The (20-1) surface of Ag2Te17 [C2] was studied in r²SCAN+rVV10, where its surface energy γ equals 0.2 J/m².
Within r²SCAN+U, a (112̄2)-oriented trigonal TiHfPtO₆ surface [P312] is found to have a surface energy γ of 1.5 J/m².
a (011̄8)-oriented rhombohedral SbAsTe₃ surface [R3m] was studied in r²SCAN+rVV10, where its surface energy γ equals 0.3 J/m².
The (110) surface of MnNiAs [P4/nmm] was studied in DFT-r2SCAN, where its surface energy γ equals 1.1 J/m².
Within DFT-PBEsol, a (112)-oriented tetragonal ReNbTa surface [I4mm] is found to have a surface energy γ of 3.3 J/m².
a (0001)-oriented trigonal SnTiCdS₄Cl₂ surface [P3m1] (alternative termination) was studied in r²SCAN+rVV10, where its surface energy γ equals 0.1 J/m².
The (10-12) surface of TiWN2 [P63/mmc] was studied in DFT-PBEsol, where its surface energy γ equals 1.8 J/m².
Within DFT-r2SCAN, the (100) surface of Si15As11 [P2/m] is found to have a surface energy γ of 0.2 J/m².
a (110)-oriented tetragonal SnGa₂ZnAs₄ surface [I4̄] was studied in DFT-r2SCAN (remark: may be polar), where its surface energy γ equals 0.7 J/m².
Within r²SCAN+rVV10, the (21-31) surface of TiRuAs [P-62m] is found to have a surface energy γ of 1.9 J/m².
Within r²SCAN+rVV10, a (010)-oriented orthorhombic LiSi₂As₃ surface [Cmc2₁] is found to have a surface energy γ of 0.6 J/m².
Within DFT-r2SCAN, the (102) surface of orthorhombic lithium platinate (Li₂PtO₃) [Fddd] is found to have a surface energy γ of 1.5 J/m².
a (121)-oriented orthorhombic BiRbCs₂Te₃ surface [Pnma] was studied in r²SCAN+rVV10, where its surface energy γ equals 0.2 J/m².
Within r²SCAN+rVV10, a (201̄)-oriented monoclinic Zn₃CdSe₄ surface [P2₁] is found to have a surface energy γ of 0.5 J/m².
Within DFT-r2SCAN, a (130)-oriented orthorhombic V₃N surface [C222₁] is found to have a surface energy γ of 3.0 J/m².
Measurements on Ta (bcc, Im-3m) find a mean surface energy of 2.9 J/m² (best value, extrapolated to 0 K). Within DFT-r2SCAN, a (100)-oriented beta-elemental tantalum surface [P4₂/mnm] is found to have a surface energy γ of 2.9 J/m².